When Ti3Cu4In [P4/mmm] is calculated with DFT-r2SCAN, the abs(CQ) for In is 159 MHz and the highest pure quadrupole resonance frequency of indium is 26.5 MHz.
We ran DFT-HSE06 on LuNi2O4 [Fd-3m] and found that its calculated energy band gap is 0.00 eV.
We ran r2SCAN+rVV10 shifted to the HSE06 gap on C7H5CdN3S2 [P21/c] and found that its n(589 nm, E ⊥ ab) is 1.72, its real part of the refractive index for E ∥ b at 589 nm is 1.82 and its real part of the refractive index for E ∥ a at 589 nm is 2.15.
When CaY3Mg4 [P4/mmm] is calculated with DFT-r2SCAN, the real dielectric function ε1(633 nm) is -3.3 and the imaginary part of the dielectric constant at a wavelength of 633 nm is 14.
When CaMg3Pd2 [P6/mmm] is calculated with DFT-r2SCAN, the C_abs/V of a small sphere in water (400–700 nm) is 39 μm²/μm³ and the C_abs/V of a small sphere in water (700–1350 nm) is 3.1 μm²/μm³.
We ran DFT-r2SCAN on PdAuIn2 [P-3m1] and found that its rigidity modulus is 12.9 GPa, its E is 37.1 GPa, its ν is 0.43, its ρ_calc is 10.4 g/cm3, its B is 92.8 GPa and its universal anisotropy is 36.
When Ti8C3N3S2 [P-3m1] is calculated with DFT-r2SCAN, the mean Bader effective charge QB of Ti is 1.73 e, the mean Bader effective charge QB of C is -1.88 e, the mean Bader effective charge QB of N is -1.86 e and the mean Bader effective charge QB of S is -1.29 e.
We ran DFT-HSE06 on BaCaHgSb2 [Cmc21] and found that its calculated min. direct gap is 0.65 eV, its calculated Eg^SOC is 0.43 eV and its calculated minimum direct band gap with spin-orbit coupling is 0.45 eV.
When LiAg5Br2Cl4 [Amm2] is calculated with r2SCAN+rVV10, the convex hull distance ΔE_hull is 53 meV/atom, the cohesive energy is 2.92 eV/atom and the ρ_calc is 5.03 g/cm3.
We ran r2SCAN+rVV10 on Rb3TbSb2Te6 [C2/m] (remark: 4f levels left out) and found that its calculated energy band gap is 1.64 eV.
We ran DFT-r2SCAN on Ca3ScSe4 [Cmmm] and found that its ρ × λ (worst axis) is 34.1 ×10⁻¹⁶ Ω m² and its spin polarisation of the current is 3 %.
We ran DFT-r2SCAN on Y5Ni2Ag [I4/mcm] and found that its net spin moment is 0.00 μB per atom.